DFT results

Calculations on tetragonal CaRhSn$_5$ (P4/mmm, tetragonal) with SevenNet-l3i5 (machine-learned potential) yield a polycrystalline shear modulus in the Voigt-Reuss-Hill approximation of 11.29 GPa, a Hill Young's modulus E$_H$ of 31.91 GPa, a single-crystal elastic constant C11 of 87.05 GPa, a single-crystal elastic constant C12 of 52.60 GPa, a single-crystal elastic constant C13 of 53.24 GPa and a single-crystal elastic constant C33 of 67.81 GPa.
Calculations on rhombohedral Hf$_2$In$_2$N (R$\bar{3}$m, rhombohedral) with MACE-MPA-0 (machine-learned potential) yield a polycrystalline shear modulus in the Voigt-Reuss-Hill approximation of 52.68 GPa, a Hill Young's modulus E$_H$ of 137.0 GPa, a single-crystal elastic constant C11 of 184.7 GPa, a single-crystal elastic constant C12 of 64.30 GPa, a single-crystal elastic constant C13 of 75.76 GPa and a single-crystal elastic constant C33 of 235.3 GPa.
With PET-OMAD-S (machine-learned potential), we obtain for Mo5Nb3 (P4/mmm) a polycrystalline shear modulus in the Voigt-Reuss-Hill approximation of 76.48 GPa, a Hill Young's modulus E$_H$ of 205.4 GPa, a single-crystal elastic constant C11 of 366.8 GPa, a single-crystal elastic constant C12 of 144.9 GPa, a single-crystal elastic constant C13 of 145.5 GPa and a single-crystal elastic constant C33 of 358.9 GPa.
With SevenNet-l3i5 (machine-learned potential), we obtain for tetragonal HfTiGe (I4/mmm, tetragonal) a polycrystalline shear modulus in the Voigt-Reuss-Hill approximation of 44.85 GPa, a Hill Young's modulus E$_H$ of 119.8 GPa, a single-crystal elastic constant C11 of 159.0 GPa, a single-crystal elastic constant C12 of 104.2 GPa, a single-crystal elastic constant C13 of 93.69 GPa and a single-crystal elastic constant C33 of 194.8 GPa.
Calculations on tetragonal Ta$_2$NbGa$_2$ (P4/mbm, tetragonal) with PET-OMAD-S (machine-learned potential) yield a polycrystalline shear modulus in the Voigt-Reuss-Hill approximation of 101.3 GPa, a Hill Young's modulus E$_H$ of 255.6 GPa, a single-crystal elastic constant C11 of 294.6 GPa, a single-crystal elastic constant C12 of 132.2 GPa, a single-crystal elastic constant C13 of 121.0 GPa and a single-crystal elastic constant C33 of 270.6 GPa.
Calculations on rhombohedral LaClBrI (R3m, rhombohedral) with PET-MAD-S 1.6+D3(BJ) (machine-learned potential) yield a polycrystalline shear modulus in the Voigt-Reuss-Hill approximation of 6.03 GPa, a Hill Young's modulus E$_H$ of 16.78 GPa, a single-crystal elastic constant C11 of 62.05 GPa, a single-crystal elastic constant C12 of 56.00 GPa, a single-crystal elastic constant C13 of 13.06 GPa and a single-crystal elastic constant C33 of 18.41 GPa.
Calculations on tetragonal Na$_2$Li$_2$Cl$_3$Br (P4/mmm, tetragonal) with MACE-MPA-0+D3(BJ) (machine-learned potential) yield a polycrystalline shear modulus in the Voigt-Reuss-Hill approximation of 19.23 GPa, a Hill Young's modulus E$_H$ of 47.41 GPa, a highest Γ-point phonon frequency of the simulation cell of 239.8 cm⁻¹, a Poisson's ratio (Voigt–Reuss–Hill average) of 0.233, a polycrystalline longitudinal sound velocity of 4.652 km/s and a transverse wave speed c$_T$ in a polycrystalline solid of 2.745 km/s.
With SevenNet-0 (machine-learned potential), we obtain for rhombohedral Ti$_2$V$_2$W$_3$ (R$\bar{3}$m, rhombohedral) a polycrystalline shear modulus in the Voigt-Reuss-Hill approximation of 38.70 GPa, a Hill Young's modulus E$_H$ of 109.4 GPa, a single-crystal elastic constant C11 of 261.8 GPa, a single-crystal elastic constant C12 of 185.5 GPa, a single-crystal elastic constant C13 of 182.0 GPa and a single-crystal elastic constant C33 of 267.5 GPa.